{"formula": "bixbyite In2O3", "sg": "Ia-3", "case": "point defect Mo_In, In site of C2 symmetry, charge state +2, 1 unpaired electrons, carrier scattering excluded, 1×10^20 cm^-3 defects", "xc": "PBEsol (partly with r2SCAN force constants) + T-matrix and Boltzmann transport", "remark": "the same calculation in r2SCAN missed its lab check on dopants that give free carriers; leaves out scattering by the defect's spin or reorientation; the force constants are rough; sensitive to a small gap between the defect's levels", "mean phonon-defect scattering rate at 0.5 THz (mass perturbation only) [ns⁻¹]": 0.00046, "mean phonon-defect scattering rate at 1 THz (mass perturbation only) [ns⁻¹]": 0.0074, "mean phonon-defect scattering rate at 1.5 THz (mass perturbation only) [ns⁻¹]": 0.039, "mean phonon-defect scattering rate at 2 THz (mass perturbation only) [ns⁻¹]": 0.14, "mean phonon-defect scattering rate at 3 THz (mass perturbation only) [ns⁻¹]": 0.98, "mean phonon-defect scattering rate at 4 THz (mass perturbation only) [ns⁻¹]": 3.3}
{"formula": "GaInO4Zn", "sg": "R3m", "case": "point defect As_Ga, ordered structure, neutral charge state, defect concentration 1×10²⁰ cm⁻³", "xc": "r2SCAN + T-matrix and Boltzmann transport", "remark": "this method missed its lab check; the real, disordered material conducts heat much less well; rough, as an atom is too loosely held to be harmonic", "mean phonon-defect scattering rate at 1.5 THz (mass perturbation only) [ns⁻¹]": 0.0032}
{"formula": "wurtzite ZnO", "sg": "P63mc", "case": "C on O's site, charge +4, C relaxed off the site, like an interstitial beside a vacancy, no free-carrier scattering, 1e20 defects/cm³", "xc": "HSE06 (partly with r2SCAN force constants) + T-matrix and Boltzmann transport", "remark": "the same calculation in r2SCAN missed its lab check on dopants that give free carriers; from a small supercell, whose images affect the defect strongly; the longest shear waves are probably too slow; rough, as an atom is too loosely held to be harmonic; the force constants are rough", "mean phonon-defect scattering rate at 0.5 THz (mass perturbation only) [ns⁻¹]": 3.9e-05, "mean phonon-defect scattering rate at 1 THz (mass perturbation only) [ns⁻¹]": 0.00055}
{"formula": "zinc-blende InP", "case": "point defect Cr_In, neutral charge state, spin moment 3 μB, defect density 1×10²⁰ cm⁻³", "xc": "PBEsol (partly with r2SCAN force constants) + T-matrix and Boltzmann transport", "remark": "the same calculation in r2SCAN missed its lab check; leaves out scattering by the defect's spin or reorientation; rough, as its electronic state depends on the k-points; sensitive to a small gap between the defect's levels", "mean phonon-defect scattering rate at 0.5 THz (mass perturbation only) [ns⁻¹]": 0.017, "mean phonon-defect scattering rate at 1 THz (mass perturbation only) [ns⁻¹]": 0.35, "mean phonon-defect scattering rate at 1.5 THz (mass perturbation only) [ns⁻¹]": 3.1, "mean phonon-defect scattering rate at 2 THz (mass perturbation only) [ns⁻¹]": 21, "mean phonon-defect scattering rate at 3 THz (mass perturbation only) [ns⁻¹]": 32}
{"formula": "AlSb", "sg": "F-43m", "case": "point defect H_Sb, zero net charge, vacancy-interstitial-type complex with hydrogen off-center, concentration 1x10^20 cm^-3", "xc": "PBEsol (partly with r2SCAN force constants) + T-matrix and Boltzmann transport", "remark": "the same calculation in r2SCAN missed its lab check; rough, as an atom is too loosely held to be harmonic", "mean phonon-defect scattering rate at 0.5 THz (mass perturbation only) [ns⁻¹]": 0.075, "mean phonon-defect scattering rate at 1 THz (mass perturbation only) [ns⁻¹]": 1.2, "mean phonon-defect scattering rate at 1.5 THz (mass perturbation only) [ns⁻¹]": 8.9, "mean phonon-defect scattering rate at 2 THz (mass perturbation only) [ns⁻¹]": 34, "mean phonon-defect scattering rate at 3 THz (mass perturbation only) [ns⁻¹]": 160}
{"formula": "C", "sg": "Fd-3m", "case": "Zn on C's site, neutral, 2 unpaired electrons, 1e20 defects/cm³", "xc": "r2SCAN + T-matrix and Boltzmann transport", "remark": "this method missed its lab check; leaves out scattering by the defect's spin or reorientation; rough, as its spin state depends on the k-points", "mean phonon-defect scattering rate at 4 THz (mass perturbation only) [ns⁻¹]": 1.1, "mean phonon-defect scattering rate at 6 THz (mass perturbation only) [ns⁻¹]": 9.1, "mean phonon-defect scattering rate at 8 THz (mass perturbation only) [ns⁻¹]": 71, "mean phonon-defect scattering rate at 12 THz (mass perturbation only) [ns⁻¹]": 300, "mean phonon-defect scattering rate at 16 THz (mass perturbation only) [ns⁻¹]": 80, "mean phonon-defect scattering rate at 24 THz (mass perturbation only) [ns⁻¹]": 75}
{"formula": "w-InN", "case": "point defect C_In, charge state +1, off-center C, free-carrier scattering neglected, defect concentration 1×10²⁰ cm⁻³", "xc": "r2SCAN + T-matrix and Boltzmann transport", "remark": "this method missed its lab check on dopants that give free carriers", "mean phonon-defect scattering rate at 0.5 THz (mass perturbation only) [ns⁻¹]": 0.016, "mean phonon-defect scattering rate at 1 THz (mass perturbation only) [ns⁻¹]": 0.23, "mean phonon-defect scattering rate at 1.5 THz (mass perturbation only) [ns⁻¹]": 1.0, "mean phonon-defect scattering rate at 2 THz (mass perturbation only) [ns⁻¹]": 3.0, "mean phonon-defect scattering rate at 3 THz (mass perturbation only) [ns⁻¹]": 22, "mean phonon-defect scattering rate at 4 THz (mass perturbation only) [ns⁻¹]": 52}
{"formula": "3C-SiC", "sg": "F-43m", "case": "Co on C's site, charge +2, 1 unpaired electron, Co relaxed off the site, like an interstitial beside a vacancy, no free-carrier scattering, 1e20 defects/cm³", "xc": "PBEsol (partly with r2SCAN force constants) + T-matrix and Boltzmann transport", "remark": "the same calculation in r2SCAN missed its lab check on dopants that give free carriers; leaves out scattering by the defect's spin or reorientation; from a small supercell, whose images affect the defect strongly; the force constants are rough; sensitive to a small gap between the defect's levels", "mean phonon-defect scattering rate at 2 THz (mass perturbation only) [ns⁻¹]": 0.24, "mean phonon-defect scattering rate at 3 THz (mass perturbation only) [ns⁻¹]": 1.5, "mean phonon-defect scattering rate at 4 THz (mass perturbation only) [ns⁻¹]": 6.9, "mean phonon-defect scattering rate at 6 THz (mass perturbation only) [ns⁻¹]": 100, "mean phonon-defect scattering rate at 8 THz (mass perturbation only) [ns⁻¹]": 95, "mean phonon-defect scattering rate at 12 THz (mass perturbation only) [ns⁻¹]": 52}
{"formula": "cubic TeZn", "case": "point defect P_Te, charge state -1, free-carrier scattering neglected, defect concentration 1 × 10²⁰ cm⁻³", "xc": "PBEsol (partly with r2SCAN force constants) + T-matrix and Boltzmann transport", "remark": "the same calculation in r2SCAN missed its lab check on dopants that give free carriers", "mean phonon-defect scattering rate at 0.5 THz (mass perturbation only) [ns⁻¹]": 0.053, "mean phonon-defect scattering rate at 1 THz (mass perturbation only) [ns⁻¹]": 1.0, "mean phonon-defect scattering rate at 1.5 THz (mass perturbation only) [ns⁻¹]": 8.1, "mean phonon-defect scattering rate at 2 THz (mass perturbation only) [ns⁻¹]": 24}